Computed values

crystal & case & functional & remark & isotropic average Tr(A)/3 of the ⁶⁹Ga hyperfine tensor [MHz] & smallest-magnitude principal component of the ⁶⁹Ga HFC tensor [MHz] & gallium-69 principal hyperfine parameter A of intermediate magnitude [MHz] & principal value of A(⁶⁹Ga) with the largest magnitude [MHz] \\
\hline
underdense amorphous InGaZnO$_4$ of density 4.75 g/cm³ & Ga atom (neighbours O at 1.81, 1.86, 1.87 and 1.88 Å; nearest metal Zn at 3.00 Å; 4.55 Å from the defect) at an O vacancy (charge +1; the missing O was bonded to 2 In and 1 Zn; nearest metals In at 2.1 Å, Zn at 2.4 Å, Zn at 2.8 Å, Zn at 3.7 Å and Ga at 4.0 Å) & LAK on r2SCAN geometries & not checked against measurements; a learned potential made the glass; the isotropic part lacks core polarization; this form is never the stable one in HSE06 & 78.2 & 73.4 & 73.7 & 87.6 \\
amorphous ternary oxide containing gallium and zinc in a mole ratio of 1 to 2 & Ga atom (neighbours O at 1.87, 1.89 and 1.90 Å; nearest metal Zn at 2.77 Å; 1.71 Å from the defect) with the most spin in its sphere at an O vacancy holding one H (charge 0; as H on metal; the missing O was bonded to 2 Ga and 1 Zn; nearest metals Ga at 1.7 Å, Ga at 2.0 Å, Zn at 2.1 Å, Zn at 2.5 Å and Zn at 3.4 Å) & HSE06 on r2SCAN geometries & not checked against measurements; a learned potential made the glass; this method's Ga and In couplings were 30 to 70% too small in two measured radicals; the isotropic part lacks core polarization; this form is never the stable one in HSE06 & 2217 & 2151 & 2151 & 2350 \\